First-principles data

crystal & space group & case & functional & remark & result \\
\hline
single Ru interstitial in silicon-rich amorphous SiN:H with 13% H content & - & charge state -1, averaged over the lowest-energy site in each cell & r²SCAN & the glass is a bond-switching model & total magnetisation 1 μ_B \\
substitutional Pt on one Al site 5.4 Å below the Al-terminated Al3Ti(110) surface & - & - & r2SCAN+rVV10 on rescaled rev-vdW-DF2 geometries & the same calculation in rev-vdW-DF2 missed its lab check on pure metals & energy to replace one aluminum atom with platinum using the elemental solids as reservoirs -0.83 eV \\
monoclinic HfO2 & P21/c, #14 & vacancy-assisted diffusion of substitutional carbon on oxygen sites, path: the lowest for long-range travel along one line, charge 0 & HSE06 & not checked against measurements & migration barrier Em 2.74 eV; pressure derivative of the migration barrier, dE_m/dP 10.2 Å³; strain derivative of the migration barrier for biaxial strain in the (001) plane (tensile positive) 75 meV/%; strain derivative of the migration barrier for uniaxial stress along [100] (tensile strain positive) -210 meV/% \\
Si(CH3)(N(C(CH3)(NCH(CH3)2))(CH(CH3)2)) adsorbed on Co(0001) & - & - & optB88-vdW//rev-vdW-DF2 & the same calculation in rev-vdW-DF2 missed its lab check & ΔE_form (ref. CH4(g), SiH4(g), NH3(g), H2(g)) 4.52 eV \\
gas-phase reaction SiH3(OtBu) → SiH2(OtBu) + H & - & - & a collision-limit estimate on PBE0-D3(BJ) & not checked against measurements & log10(k∞,max/s⁻¹) at 200 °C -23.4; log10(k∞,max/s⁻¹) at 300 °C -16.3; log10(k∞,max/s⁻¹) at 400 °C -11.4 \\
rutile TiO2 with 2 Al for Ti and 1 O vacancy in 8 formula units & - & lowest arrangement found, (100) film clamped to the lattice of RuO2, space group P1, the ideal rutile cell's axes & r2SCAN+rVV10 & not checked against measurements; functionals give different space groups & unit cell parameter a 4.457 Å; unit-cell dimension b 4.467 Å; lattice parameter c 3.106 Å; V_cell/Z 30.90 Å³; greatest deviation of any interaxial angle from 90° 1.7 deg \\
pristine TiN(100) & - & butyltrihydroxysilane adsorbed, surface cell area 1.16 nm² & transition-state theory on rev-vdW-DF2//r2SCAN+rVV10 & not checked against measurements & Arrhenius E_des for intact molecular desorption at 250 °C 1.66 eV; lg(k_des/s⁻¹), molecular desorption, T = 150 °C 1.7; lg(k_des/s⁻¹), molecular desorption, T = 250 °C 5.5; lg(k_des/s⁻¹), molecular desorption, T = 350 °C 8.1; lg(k_des/s⁻¹), molecular desorption, T = 450 °C 9.9 \\
bare (0001) face of ruthenium & - & reaction Ru(chd)(CO)3 → Ru(chd)(CO)2* + CO* (Ru(chd)(CO)3 = tricarbonyl(1,3-cyclohexadiene)ruthenium) at a full inhibitor layer of trimethoxy(propyl)silane (bound by Si(nPr)(OMe)3 → SiC6H15O3* + ½ H2; 1.9 per nm²), 1.57 nm² supercell, gas pressure 10 Pa & transition-state theory on rev-vdW-DF2//r2SCAN+rVV10 & not checked against measurements; from a constrained structure, not a true saddle; the inhibitors move aside, over an unknown barrier; the rate leaves out the wait in a deeper state, so may be far too fast; the top may be a constrained point on the way into the layer; with estimated vibrations & log10 of net reaction events per site per second at 150 °C, disregarding competing reactions -14.7; log10 of net reaction events per site per second at 250 °C, disregarding competing reactions -12.3; log10 of net reaction events per site per second at 350 °C, disregarding competing reactions -10.7 \\
a-GaZnO (Ga:Zn = 5:1) & - & O atom (bonded to 2 Ga and 1 Zn at 1.87 to 1.88 Å), pristine structure from quench run 2 & HSE06 on r2SCAN geometries & such values missed their lab check; a learned potential made the glass & nuclear quadrupole coupling constant C_Q of ¹⁷O 5.60 MHz \\
a-In–Ga–Zn–O with cation ratio In:Ga:Zn = 1:3:2 & - & O atom (of a hydroxyl; neighbours Ga at 1.84 Å (which has 4 O), Zn at 2.15 Å (4 O), In at 2.64 Å (5 O); H at 0.994 Å; 0.99 Å from the defect) at interstitial H (charge -1; as a hydroxyl; nearest metals Ga at 2.3 Å, Zn at 2.6 Å, Ga at 2.7 Å, Zn at 2.9 Å and Zn at 3.3 Å) & r²SCAN & not checked against measurements; a learned potential made the glass; metals trap two of the electrons, and in HSE06 such forms are almost never as stable as charge +1; without the cell's charged background, about 0.2 eV higher per unit of positive charge; with the core hole its sign may differ & initial-state chemical shift of the O 1s binding energy from its mean in the defect-free film -0.03 eV; ΔEB(O 1s, initial state) with respect to the same site in the defect-free cell 0.04 eV \\
Si & Fd-3m & Ge on Si's site at the Frank partial of interstitial type, Burgers vector 1/3⟨111⟩, line along ⟨110⟩, fault plane (111), core structure: 5/7 ring, with every atom fourfold, one defect per 15.4 Å of line & HSE06 on r2SCAN geometries & the same calculation in r2SCAN missed its lab check & defect–dislocation binding energy for q = 0, positive for attraction 0.14 eV \\
bare Ir(111) & - & Cl atom (bonded to Mo, and to Ir of the surface; Cl-Mo 2.72 Å, Cl-surface Ir 2.38 Å) of intact adsorbed MoO2Cl2, coverage 0.98 per nm² & r2SCAN ΔSCF on r2SCAN+rVV10 geometries & its lab check passed, but had no case like this; partly dissociated, with a bond stretched by over 18%; at best metastable, as a reacted form is lower & chlorine 2p3/2 electron binding energy below the Fermi level after calibration against a single experimental peak 197.64 eV \\
alpha-Al2O3 & R-3c & Bi on Al's site, charge +2, atom: O with 3 Al at 1.87 to 2.05 Å and 1 Bi at 2.01 Å, 2.0 Å from the defect & HSE06 ΔSCF on r2SCAN geometries & such values missed their lab check & O 1s core-level shift relative to the perfect crystal 1.57 eV \\
V_O defect in the interface region of a-Hf0.5Zr0.5O2 on a-SiO2 & - & layer: amorphous Hf0.5Zr0.5O2, distance from interface 1: 2.7 Å, bonded atoms: 2 Hf + 1 Zr & r²SCAN & one site in one model; a metastable level in HSE06; the glass itself may hold the carrier; includes a wider rearrangement of the stack; not converged with the cell's size; the same calculation in HSE06 missed its lab check & trap energy ET − EV for the +1/0 transition, with respect to the a-Hf0.5Zr0.5O2 valence band 3.66 eV \\
the gas-phase dissociation SnMe3(dmp)⁺ (rearranged) → SnMe2(dmp) + CH3⁺ & - & dmp: 3-dimethylaminopropyl & ωB97M-V//ωB97X-D3(BJ) & not checked against measurements & 0 K dissociation energy 5.56 eV \\
unsupported (001) nanosheet comprising 6 cationic layers of orthorhombic Pca21-HfO2 & - & polar axis c, 1×2 cell, with 2 × (OH⁻ added on the positive face and H⁺ added on the negative face), doped with 1 Zr for Hf per 52 Å² cell, dopants in the middle layers & r2SCAN+rVV10 & not checked against measurements & mean CN_eff(Zr) 6.7; average Zr bond length 2.146 Å; mean net atomic charge of Zr from Bader analysis 2.68 e; mean change of the bond vectors well away from the dopants 0.00 Å \\
Rh_3 cluster on the clean TaC(100) surface & - & energetically best arrangement flat on the substrate & r2SCAN+rVV10 & - & minimum Rh–Rh distance within the cluster 2.66 Å; nearest-neighbor distance to a surface C atom 1.89 Å; Q_Bader of the cluster -1.13 e; μ_spin(cluster), Hirshfeld 0.0 μ_B; adhesion energy relative to the free cluster frozen in its supported geometry (positive = bound) 12.14 eV \\
bilayer of α-In2Se3-type In2S3 (fourfold side up) on α-In2Se3-type In2S3 (fourfold side down) midway between AbBcA BaCcB and AbBcA CbAaC stacking & - & stacking order: bottom → top, anions: uppercase, applied field: D/ε0 out of plane, positive direction: up, geometry: fixed & r2SCAN+rVV10 & not checked against measurements & energy relative to AbBcA BaCcB stacking at -2 V/nm 21.47 meV per unit cell; energy relative to AbBcA BaCcB stacking at -1 V/nm 21.48 meV per unit cell; energy relative to AbBcA BaCcB stacking at -0.4 V/nm 21.47 meV per unit cell; energy relative to AbBcA BaCcB stacking at 0 V/nm 21.46 meV per unit cell; energy relative to AbBcA BaCcB stacking at 0.4 V/nm 21.45 meV per unit cell; energy relative to AbBcA BaCcB stacking at 1 V/nm 21.42 meV per unit cell \\
initially bare Si0.5Ge0.5(100), with buckled dimers (p(2×2)), after adsorbing 6.5 F per nm² & - & reaction F(g) → F(surface), 1.23 nm² supercell & rev-vdW-DF2//r2SCAN+rVV10 & r2SCAN+rVV10 missed its lab check on metals; a rebuilt layer, which a real surface needn't reach; one random arrangement of the alloy & integral reaction energy at this coverage, averaged from zero coverage -5.42 eV \\
the reaction Si2H6* → SiH3SiH2* + H* on Si-terminated C54-TiSi2(111) precovered with 3.7 N(CH3)2 per nm² & - & 1.36 nm² cell & r2SCAN+rVV10//rev-vdW-DF2 & the same calculation in rev-vdW-DF2 missed its lab check on clean surfaces' barriers; the layer rearranges into a higher form than its reference, and a lower one may exist; the barrier may be far too high, as the top wasn't joined to the reactant; no saddle, as the path falls straight to the products & E_max(proposed path) − E(separately adsorbed products) 1.25 eV; peak energy of the proposed reaction pathway with respect to the gaseous reactant 0.52 eV \\
the gas-phase dissociative ionization e⁻ + RhCp(C2H4)2 → Rh(C2H4)2 + Cp⁺ + 2 e⁻ & - & - & PBE0-D3(BJ)//ωB97X-D3(BJ) & not checked against measurements & 0 K thermochemical limit for the reaction 11.60 eV \\
ZnInGaO4 & R3m, #160 & sodium-on-zinc substitution (Na(Zn)) & DD-RSH-CAM & a lower state may be missing; the carriers may be the host's own; a charge may not be stable; a further charge may be stable; this method missed its lab check & highest stable charge q 1 e \\
β-Si3N4(0001) terminated with 6.0 NH2/nm² and 6.0 NH/nm² & - & etch step (*N)2SiF2 + FNO(g) → (*N)SiF3 + *N(NO) (FNO breaking the Si-N back bond; once the site has reacted with 1 HF; the site also has a dative bond to *NH2), 1.50 nm² supercell & r2SCAN+rVV10 & - & bond distance of the new Si–F bond in the final state 1.68 Å; length of the new N-N bond in the product 1.36 Å \\
GaAs & P63mc & slip by 1/3[-1-123] on (11-22), between atomic planes 1.28 Å apart & r²SCAN & not checked against measurements & γus (normal relaxation only) 1833 mJ/m²; fractional slip displacement at the energy maximum, relaxed only along the plane normal 0.75; ideal shear strength (atoms relaxed only normal to the slip plane) 17.08 GPa \\